First-principles data

Task: estimate the PBEsol result for a neutral indium vacancy defect (VIn) (next to 1 As and 3 Sb) in ordered InAs0.5Sb0.5 in No. 156 (36-atom simulation cell).
Answer: theoretical gap between filled and empty levels 0.000 eV

Task: estimate the r2SCAN result for a neutral platinum-on-molybdenum antisite defect (PtMo) in Pt2Mo in No. 71 (27-site supercell, μ_Pt at the Pt-rich limit).
Answer: defect formation energy -0.11 eV